Calculations on Ba3SnRuO7 (Cmcm) with PBEsol+DMFT at 600 K, paramagnetic yield a DMFT local moment μ_loc (instantaneous) of 2.065 Bohr magnetons, a long-lived local magnetic moment (DMFT) of 1.72 Bohr magnetons and an energy gap from paramagnetic DMFT of 0.6 eV.